LiHfRhGe [F-43m] | PET-MAD-S 1.6 (machine-learned potential) | formation energy: -0.7 eV/atom
intermetallic W4Mo3 [#166] | WC | density of states within about 0.2 eV of the Fermi level: 0.512 states/eV per atom
BaCa3Pd [Pm-3m] | PBEsol | lowest optical phonon at the zone centre (negative if imaginary): 40.10 cm⁻¹ | electron-phonon coupling constant λ: 0.270 | electrons' mean free path at 300 K: 6.361 nm
Ca4Zn2SbAsBi2 [Cm] | r2SCAN (remark: without LO-TO splitting) | highest zone-center phonon frequency: 248 cm-1